dissociative ionization of gaseous AsF4 into AsF3 + F⁺ + 2 e⁻ by electron impact
functional: CCSD(T)//ωB97X-D3(BJ)
remark: not checked against measurements
thermodynamic threshold energy at 0 K: 18.78 eV

dissociative attachment process e + InH2Br → H⁻ + InHBr in the gas phase
functional: ωB97M-V//ωB97X-D3(BJ)
remark: not checked against measurements
thermodynamic threshold energy at 0 K: 2.18 eV

gas-phase EI fragmentation MoOCl(NH2) + e⁻ → [MoO(NH2)]⁺ + Cl + 2e⁻
functional: CCSD(T)//ωB97X-D3(BJ)
remark: not checked against measurements; some of this molecule's thresholds have a large triples correction; a ground state's spin is unsure
thermodynamic threshold energy at 0 K: 12.05 eV

gas-phase SH⁺ formation via e⁻ + TeCl(SH) → TeCl + SH⁺ + 2e⁻
functional: PBE0-D3(BJ)//ωB97X-D3(BJ)
remark: not checked against measurements
thermodynamic threshold energy at 0 K: 12.63 eV

gas-phase dissociative electron attachment e⁻ + AlMe2(CH2SiMe3) → AlMe(CH2SiMe3) + CH3⁻
functional: ωB97M-V//ωB97X-D3(BJ)
remark: not checked against measurements
thermodynamic threshold energy at 0 K: 3.60 eV

the gas-phase dissociative ionization e⁻ + Fe(CO)3(NMe3) → Fe(CO)3 + NMe3⁺ + 2 e⁻
functional: r²SCAN-D4//ωB97X-D3(BJ)
remark: not checked against measurements
thermodynamic threshold energy at 0 K: 8.96 eV

the gas-phase dissociative ionization e⁻ + GaH3(AsH3) → GaH2(AsH3)⁺ + H + 2 e⁻
functional: B2GP-PLYP-D3(BJ)//ωB97X-D3(BJ)
remark: not checked against measurements
thermodynamic threshold energy at 0 K: 9.26 eV

the gas-phase dissociative electron attachment e⁻ + SiH(OH) → Si(OH) + H⁻
functional: PBE0-D3(BJ)//ωB97X-D3(BJ)
remark: not checked against measurements
thermodynamic threshold energy at 0 K: 2.39 eV

the gas-phase dissociative ionization e⁻ + ZnEt(OiPr) → ZnEt⁺ + OiPr + 2 e⁻
functional: ωB97M-V//ωB97X-D3(BJ)
remark: not checked against measurements
thermodynamic threshold energy at 0 K: 10.72 eV

ionizing electron–C(OH) collision yielding OH⁺ + C + 2e in the gas phase
functional: PBE0-D3(BJ)//ωB97X-D3(BJ)
remark: not checked against measurements
thermodynamic threshold energy at 0 K: 18.59 eV

gas-phase dissociative electron attachment e⁻ + imidazole → C3H3N2⁻ (SMILES C1=CN=C[N]1) + H
functional: PBE0-D3(BJ)//ωB97X-D3(BJ)
remark: not checked against measurements
thermodynamic threshold energy at 0 K: 1.55 eV

gas-phase dissociative ionization e⁻ + SnCl2(OEt) → SnCl2 + OEt⁺ (rearranged) + 2 e⁻
functional: ωB97M-V//ωB97X-D3(BJ)
remark: not checked against measurements
thermodynamic threshold energy at 0 K: 7.55 eV

gas-phase dissociative ionization e⁻ + Mo(NtBu)2H → Mo(NtBu)H + NtBu⁺ (rearranged) + 2 e⁻
functional: B2GP-PLYP-D3(BJ)//ωB97X-D3(BJ)
remark: not checked against measurements; the double hybrid and the other functionals disagree
thermodynamic threshold energy at 0 K: 11.40 eV

the gas-phase dissociative electron attachment e⁻ + ZrBr4 → ZrBr3 + Br⁻
functional: CCSD(T)//ωB97X-D3(BJ)
remark: not checked against measurements
thermodynamic threshold energy at 0 K: 0.93 eV

gas-phase dissociative electron attachment e⁻ + SiHEt2 → SiEt2⁻ + H
functional: r²SCAN-D4//ωB97X-D3(BJ)
remark: not checked against measurements
thermodynamic threshold energy at 0 K: 2.26 eV

gas-phase dissociative ionization e⁻ + Mo(PhEt)(CO)3 → Mo(PhEt)(CO)2⁺ + CO + 2 e⁻, PhEt: ethylbenzene
functional: r²SCAN-D4//ωB97X-D3(BJ)
remark: not checked against measurements
thermodynamic threshold energy at 0 K: 9.27 eV

gas-phase dissociative electron attachment e⁻ + HfCl3(OSiMe3) → HfCl2(OSiMe3)⁻ + Cl
functional: B2GP-PLYP-D3(BJ)//ωB97X-D3(BJ)
remark: not checked against measurements
thermodynamic threshold energy at 0 K: 4.29 eV

gas-phase dissociative ionization e⁻ + GeMe3(CF3) → GeMe3 + CF3⁺ + 2 e⁻
functional: B2GP-PLYP-D3(BJ)//ωB97X-D3(BJ)
remark: not checked against measurements
thermodynamic threshold energy at 0 K: 12.59 eV

gas-phase dissociative ionization e⁻ + NbMe5 → NbMe4⁺ + CH3 + 2 e⁻
functional: ωB97M-V//ωB97X-D3(BJ)
remark: not checked against measurements
thermodynamic threshold energy at 0 K: 8.08 eV

gas-phase dissociative ionization e⁻ + ZnEt2(NCMe) → ZnEt2⁺ + MeCN + 2 e⁻, NCMe: acetonitrile
functional: B2GP-PLYP-D3(BJ)//ωB97X-D3(BJ)
remark: not checked against measurements
thermodynamic threshold energy at 0 K: 8.32 eV

reaction GeO(g) + e⁻ → Ge⁺(g) + O⁻(g) + e⁻
functional: ωB97M-V//ωB97X-D3(BJ)
remark: not checked against measurements; unsure, as CCSD(T) disagrees
thermodynamic threshold energy at 0 K: 12.81 eV

the gas-phase dissociative electron attachment e⁻ + MoMeF → MoF + CH3⁻
functional: B2GP-PLYP-D3(BJ)//ωB97X-D3(BJ)
remark: not checked against measurements
thermodynamic threshold energy at 0 K: 2.49 eV

the gas-phase dissociative electron attachment e⁻ + AlBr3(py) → AlBr2(py)⁻ (as loosely held pieces) + Br, py: pyridine
functional: r²SCAN-D4//ωB97X-D3(BJ)
remark: not checked against measurements; a ground state's spin is unsure
thermodynamic threshold energy at 0 K: 3.23 eV

the gas-phase dissociative electron attachment e⁻ + BH2(OtBu) → BH2⁻ + OtBu
functional: PBE0-D3(BJ)//ωB97X-D3(BJ)
remark: not checked against measurements; a ground state's spin is unsure
thermodynamic threshold energy at 0 K: 5.43 eV

gas-phase ion-pair formation e⁻ + Si(NMe2)3(OMe) → Si(NMe2)3⁺ + OCH3⁻ + e⁻
functional: ωB97M-V//ωB97X-D3(BJ)
remark: not checked against measurements
thermodynamic threshold energy at 0 K: 8.55 eV

dissociative ionization of gaseous RuOF4 into RuF4 + O⁺ + 2 e⁻ by electron impact
functional: CCSD(T)//ωB97X-D3(BJ)
remark: not checked against measurements; some of this molecule's thresholds have a large triples correction
thermodynamic threshold energy at 0 K: 17.04 eV

GeF(OH)⁻ + F dissociation channel of electron attachment to an isolated GeF2(OH) molecule
functional: ωB97M-V//ωB97X-D3(BJ)
remark: not checked against measurements
thermodynamic threshold energy at 0 K: 2.52 eV

dissociative ionization of gaseous NbO(NH2)3 into Nb(NH2)3 + O⁺ + 2 e⁻ by electron impact
functional: CCSD(T)//ωB97X-D3(BJ)
remark: not checked against measurements; a large triples correction; a structure keeps a stray imaginary mode
thermodynamic threshold energy at 0 K: 21.58 eV

gas-phase EI fragmentation RuF(CO) + e⁻ → [Ru(CO)]⁺ + F + 2e⁻
functional: ωB97M-V//ωB97X-D3(BJ)
remark: not checked against measurements
thermodynamic threshold energy at 0 K: 11.72 eV

gas-phase dissociative ionization e⁻ + ZnCl2(PMe3) → ZnCl2⁺ + PMe3 + 2 e⁻
functional: PBE0-D3(BJ)//ωB97X-D3(BJ)
remark: not checked against measurements
thermodynamic threshold energy at 0 K: 12.57 eV

NH2⁻ formation via Sn atom loss upon electron attachment to gas-phase Sn(NH2)
functional: B2GP-PLYP-D3(BJ)//ωB97X-D3(BJ)
remark: not checked against measurements; an atom's spin-orbit lowering may be too small
thermodynamic threshold energy at 0 K: 2.38 eV

the gas-phase ion-pair formation e⁻ + CH2FCH2F → CH2FCH2⁺ (rearranged) + F⁻ + e⁻, parent molecule: 1,2-difluoroethane
functional: B2GP-PLYP-D3(BJ)//ωB97X-D3(BJ)
remark: not checked against measurements
thermodynamic threshold energy at 0 K: 9.03 eV